Simulation summary

LuY3O6 in C2 / r²SCAN / mean electron effective mass 0.54 m_e
NaO11V6 in Cmc21 / r2SCAN+U / mean electron effective mass 9.80 m_e
Mg2Sb3Sr2 in C2/m / r2SCAN+rVV10 / mean electron effective mass 0.50 m_e
MgO6PdSr3 in R-3c / r²SCAN / mean electron effective mass 7.60 m_e
GdRbTe4 in P4/nbm / r2SCAN+rVV10 / mean electron effective mass 0.71 m_e
GeO6Se2 in Pa-3 / r²SCAN / mean electron effective mass 0.44 m_e
AgK2Sb in Cmcm / r2SCAN+rVV10 / mean electron effective mass 0.41 m_e
BiCdCl6Tl in P-31c / r2SCAN+rVV10 / mean electron effective mass 1.10 m_e
Al2CaO6Si in P2/c / r²SCAN / mean electron effective mass 0.46 m_e
C15H19NO4 in P-1 / r2SCAN+rVV10 / mean electron effective mass 15.00 m_e
Br4LiNa2Tl in Cmcm / r2SCAN+rVV10 / mean electron effective mass 1.20 m_e
At3H2K3 in P-1 / r2SCAN+rVV10 / mean electron effective mass 0.44 m_e